Calculations on a Fe dopant on a Ga site paired with an In dopant on a Ga site in wurtzite GaN [P6₃mc, hexagonal] (charge +1, spin 2, about Cs symmetry, nucleus: Fe with 4 N at 1.89 to 1.94 Å, part of the defect and with the most spin) with PBEsol on HSE06 geometries (remark: transition-metal guests' couplings missed their lab check; the orbital term is left out, and may be large) yield a ⁵⁷Fe isotropic HFC constant of -11.3 MHz and an iron-57 axial hyperfine constant (A∥ − A_iso)/2 of 1.66 MHz.
With HSE06, we obtain for a Fe dopant on a Ga site paired with H at an interstitial site in beta-Ga₂O₃ [C2/m, monoclinic] (charge 0, spin 2, on the Ga site with 6 O at a mean 2.00 Å, about C1 symmetry, nucleus: Fe with 6 O at 1.99 to 2.30 Å, part of the defect and with the most spin) (remark: transition-metal guests' couplings missed their lab check; the orbital term is left out, and may be large) a ⁵⁷Fe isotropic HFC constant of -19.8 MHz and an iron-57 axial hyperfine constant (A∥ − A_iso)/2 of 5.90 MHz.
With PBEsol on HSE06 geometries, we obtain for Fe on Hf's site in HfSiO4 [I41/amd] (charge -1, spin 5/2, about D2d symmetry, nucleus: Fe with 8 O at 2.07 to 2.32 Å, part of the defect and with the most spin) (remark: transition-metal guests' couplings missed their lab check; the orbital term is left out, and may be large) a ⁵⁷Fe isotropic HFC constant of -17.8 MHz and an iron-57 axial hyperfine constant (A∥ − A_iso)/2 of -0.20 MHz.